DFT results

According to r²SCAN + harmonic transition-state theory, an O vacancy near the Si(001)/SiO2 boundary (model no. 2) (1.4 Å into the Si from interface 1, total charge 0, reaction: Si-Si + H2O → Si-OH + H-Si) (remark: one path at one site in one model; may include a change elsewhere in the stack; only H's modes are counted, with one too many at the saddle; no tunnelling; not checked against measurements) has a forward kinetic isotope effect, kH/kD, at 125 °C of 2.2, a forward kinetic isotope effect, kH/kD, at 400 °C of 1.5, a KIE (kH/kD) of the reverse reaction at 125 °C of 0.9 and a KIE (kH/kD) of the reverse reaction at 400 °C of 0.9.